r2SCAN+SOC run on Sc₂Mo₃Si₄ [#62], electrons (remark: The undoped crystal's own electrons and holes change the coefficient by 10 μV/K or more up to 10²¹ per cm³ at 300 K, up to 10²¹ at 600 K and up to 10²¹ at 900 K, and the second set's often at heavier doping and lower temperature too. Those values, of which some even have their sign reversed, hang on the overlap, and on giving electrons and holes the same relaxation time) finished: Seebeck coefficient (1e+20 cm⁻³ doping, 300 K) = -3 uV/K
r2SCAN shifted to the HSE06 gap run on KRuV₂O₈ [#12] finished: refractive index extrapolated to infinite wavelength = 2.21, ε_∞ = 4.87, optical constant n at 589 nm = 2.45, zero-frequency electronic birefringence Δn(0) = 0.160, birefringence at a wavelength of 589 nm = 0.424, direct absorption edge (α = 1 μm⁻¹) = 2.27 eV
r2SCAN meta-GGA run on BaRhIrAs₂ [#119] finished: principal component of the electric field gradient at the rhodium site = -0.10 ×10²¹ V/m²
r2SCAN meta-GGA run on ordered BeSn₀.₅Ge₀.₅As₂ [#82] finished: Be c-axis RMS displacement at 298 K = 0.093 angstrom, r.m.s. amplitude of thermal vibration of Be transverse to the c-axis at T = 298 K = 0.095 angstrom, Sn c-axis RMS displacement at 298 K = 0.083 angstrom, r.m.s. amplitude of thermal vibration of Sn transverse to the c-axis at T = 298 K = 0.083 angstrom, Ge c-axis RMS displacement at 298 K = 0.080 angstrom, r.m.s. amplitude of thermal vibration of Ge transverse to the c-axis at T = 298 K = 0.081 angstrom
r2SCAN+rVV10 run on Sb(0001) on CaMoO4(001) (scheelite structure) (remark: this method failed a lab check: a work of adhesion's change between two substrates) finished: contact angle = 72 °
r2SCAN with HSE06 band edges run on In₄Sn₃O₁₂ [#1], point defect Oᵢ, in the growth that favours it most finished: formation energy (charge +3, Fermi level at VBM) = 0.47 eV
r2SCAN with HSE06 band edges run on perovskite LaTmO₃, point defect Tm_La, in the growth that favours it most (remark: further charges may be stable) finished: formation energy (charge +1, Fermi level at VBM) = 0.05 eV
r2SCAN+SOC run on Sb₂S₃ [#2] finished: Seebeck coefficient along the maximum-conductivity direction at zero doping and T = 900 K = -793 uV/K, Seebeck coefficient S of the undoped material at 900 K along the axis of second-highest conductivity = -110 uV/K, intrinsic Seebeck coefficient along the least conductive principal axis at 900 K = 166 uV/K
r2SCAN+SOC run on YFePd₆ [#123] finished: Y orbital moment for magnetization along the c axis = 0.003 μ_B, Fe orbital moment for magnetization along the c axis = 0.062 μ_B, Y orbital moment for magnetization along the a axis = 0.000 μ_B
r2SCAN meta-GGA run on Ba2Pt6GaAl [R-3m] finished: principal component of the electric field gradient at the platinum site = 27.8 ×10²¹ V/m², asymmetry parameter η of the Pt EFG tensor = 0.77
LAK run on Li [Im-3m] (remark: from a calculation that gave no moduli) finished: C11 = 12.9 GPa, C12 = 12.1 GPa, C13 = 12.1 GPa, C33 = 12.9 GPa [experiment: C11 = 13.5 GPa (bcc, 298 K), C12 = 11.4 GPa (single crystal, 298 K, adiabatic)]
r2SCAN meta-GGA run on Ag₆IrF₁₂ [#148] finished: asymmetry parameter η of the Ag EFG tensor = 0.32, principal component of the electric field gradient at the iridium site = 13.4 ×10²¹ V/m², asymmetry parameter η of the Ir EFG tensor = 0.00, Ir NQCC (absolute value) = 265 MHz, Ir NQR frequency ν_NQR (highest line) = 133 MHz
r2SCAN meta-GGA run on Ba₈PdP₂ [#12] finished: magnetic moment = 0.00 μB per atom
r2SCAN meta-GGA run on Ca₅Ge₂As [#140] finished: volume per atom = 26.6 Å³ per atom
PBE0 run on paraguanajuatite (Bi₂Se₃) finished: calculated E_g (direct) = 1.85 eV [experiment: band gap = 0.28 eV (tetradymite type)]
r2SCAN+SOC run on Rb3Mn2F7 [I4/mmm] finished: MCA energy = 0.019 meV per magnetic atom